DFT-r2SCAN run on CoSb3Zr5 (P63/mcm) (remark: With all its spins parallel, the crystal lies 7.2 meV per spin above this order in r2SCAN, which is far less than in the model. So its spins don't follow the model, and none of these values can be relied on) finished: paramagnetic Curie–Weiss temperature = -153 K
r2SCAN with HSE06 band edges run on CuNb13O33 (C2/m), Mg at the Cu position (Mg_{Cu}) (remark: further charges may be stable; By its imaginary polar vibration the perfect crystal would distort at 0 K, and these numbers are for the undistorted form) finished: (+1/0) level relative to the valence band maximum = 1.97 eV